Calculated properties

| compound | space group | functional | density of electronic states g(E) within roughly 0.4 eV on either side of the Fermi level [states/eV per atom] |
|---|---|---|---|
| RhSi2 | #225 | LAK | 0.290 |